DFT results

compound; space group; case; functional; remark; surface energy [J/m2]
orthorhombic Ru5 Ta2 V1 (1 0 0) surface; Pbam; 13.3 Å thick; PET-OMat-S (machine-learned potential); -; 2.83
tetragonal Hf5 Mn1 Rh4 (1 0 1) surface; P4/mmm; 9.4 Å thick; GGA-PBEsol; -; 2.61
Sr4Au2N; I4/mmm; (100) surface, 7.6 Å film; MS1; doubtful: it includes the strain energy of another functional's geometry; 0.47
tetragonal Au1 Nb3 (1 1 0) surface; P4/mmm; 4.8 Å thick; PET-OMAD-S (machine-learned potential); -; 1.90
monoclinic Bi2 Na1 O6 Ru1 (0 0 1) surface; P2_1/c; 16.0 Å thick; SevenNet-l3i5 (machine-learned potential); not the ground state; 0.56
trigonal Ba1 P2 Pd2 Sr1 (11-20) surface; P-3m1; 8.3 Å thick; WC; doubtful: it includes the strain energy of another functional's geometry; 1.09
tetragonal Ba1 Ir1 Zr1 (1 0 0) surface; P4/nmm; 7.0 Å thick; r2SCAN meta-GGA; -; 1.10
rhombohedral Co4 Ni2 Pt1 (11-20) surface; R3m; 3.8 Å thick; EAM (force field); -; 2.35
tetragonal As4 Sc5 Se1 (1 1 0) surface; I4/m; 18.1 Å thick; r2SCAN meta-GGA; -; 1.22
ScAgZn2; F-43m; (110) surface, 6.8 Å film; GGA-PBEsol; -; 1.31
hexagonal Ag6 Ba2 La1 (10-10) surface; P6/mmm; 14.4 Å thick; HSE12s; doubtful: it includes the strain energy of another functional's geometry; 0.60
cubic nickel digermanide (3 1 1) surface; Fm-3m; 8.5 Å thick; DFT-LDA; doubtful: it includes the strain energy of another functional's geometry; 1.22
orthorhombic Cd4 S5 Zn1 (1 0 0) surface; Imm2; 4.0 Å thick; SG4; doubtful: it includes the strain energy of another functional's geometry; 0.31
tetragonal Ni4 Pd4 Pt1 (1 0 0) surface; I4/mmm; 8.0 Å thick; r2SCAN meta-GGA; doubtful: it includes the strain energy of another functional's geometry; 1.85
orthorhombic Ba1 P2 Sr1 Zn1 (1 1 0) surface; Cmc2_1; 8.2 Å thick; GGA-PBEsol; -; 0.85
orthorhombic Ir1 V5 (0 1 0) surface; Cmmm; 6.2 Å thick; DFT-LDA; doubtful: it includes the strain energy of another functional's geometry; 3.75
tetragonal Ag1 Al1 Co1 (1 0 0) surface; I4mm; 8.7 Å thick; r2SCAN meta-GGA; -; 1.33
tetragonal Au1 Zr8 (0 0 1) surface; I4/mmm; 8.4 Å thick; r2SCAN+SOC; -; 1.51
K2S3; Cmc21; (100) surface, 14.3 Å film; HSE06 hybrid DFT; -; 0.23
trigonal C2 P2 Ti3 V1 (11-20) surface; P3m1; 4.7 Å thick; HSE06 hybrid DFT; doubtful: it includes the strain energy of another functional's geometry; 2.55
triclinic Ni2 Ti13 (0 1 0) surface; P-1; 12.8 Å thick; DFT-LDA; doubtful: it includes the strain energy of another functional's geometry; 2.40
Ag2HgGeS2Se2; Fmm2; (110) surface, 11.5 Å film; r2SCAN meta-GGA; -; 0.42
Al2PAs; R-3m; (11-20) surface, 7.2 Å film; GGA-PBEsol; -; 0.85
hexagonal As1 Hf1 P1 Zr1 (11-20) surface; P-6m2; 7.4 Å thick; HSE06 hybrid DFT; doubtful: it includes the strain energy of another functional's geometry; 1.75
BaAg2InSe4; I-42m; (100) surface, 3.6 Å film; PET-MAD-S 1.6 (machine-learned potential); -; 0.37
Zn5SeTe4; Cm; (010) surface, 4.2 Å film; r2SCAN meta-GGA; -; 0.26
rhombohedral Cr1 Ir2 Pd1 (10-10) surface; R-3m; 7.7 Å thick; r2SCAN meta-GGA; -; 2.62
rhombohedral F2 Tl1 V1 (11-20) surface; R-3m; 8.2 Å thick; HSE06 hybrid DFT; doubtful: it includes the strain energy of another functional's geometry; 0.60
tetragonal Ir1 Ru2 Sc3 (1 1 0) surface; P4/mmm; 9.0 Å thick; r2SCAN-L; doubtful: it includes the strain energy of another functional's geometry; 1.94
monoclinic Al1 As3 B1 Ga1 (0 1 0) surface; Cm; 9.4 Å thick; DFT-LDA; doubtful: it includes the strain energy of another functional's geometry; 0.83
tetragonal Hg1 O2 Rb2 (1 1 0) surface; I4/mmm; 8.7 Å thick; r2SCAN meta-GGA; -; 0.20
rhombohedral Co2 Sn4 Zn1 (10-11) surface; R-3m; 3.6 Å thick; r2SCAN+rVV10; -; 1.09